When C12H12CuN2O6S (C2/c) is calculated with r²SCAN+rVV10, the minimum hydrogen–oxygen bond distance d_min is 0.99 angstrom, the minimum hydrogen–carbon bond distance d_min is 1.08 angstrom, the minimum nitrogen–carbon bond distance d_min is 1.33 angstrom, the first-neighbor distance r(C–C) is 1.36 angstrom, the minimum oxygen–sulfur bond distance d_min is 1.47 angstrom and the minimum copper–oxygen bond distance d_min is 1.97 angstrom. We ran r2SCAN on Ca3Pd20Si6 (Fm-3m, No. 225) and found that its Ca 3d partial density of states at the Fermi level per eV per Ca atom is 0.19, its Pd 4d partial density of states at the Fermi level per eV per Pd atom is 0.23 and its Si 3p partial density of states at the Fermi level per eV per Si atom is 0.47. When BaSn(PO4)2 (P-3, No. 147) is calculated with r2SCAN, the density-of-states mass of conduction electrons is 0.65 m0, the conduction-band effective DOS at 300 K is 1.3e+19 per cm³, the ΔE to next CB is 2.90 eV, the effective hole mass is 2.2 m0, the density of states effective mass of holes is 3.9 m0 and the effective valence band density of states (300 K) is 2e+20 per cm³. When Rb2TlNpO6 (I4/mmm, No. 139) is calculated with r²SCAN shifted to the HSE06 gap, the n_⊥c (λ = 589 nm) is 2.10 and the index of refraction for c-polarized light (589 nm) is 2.16.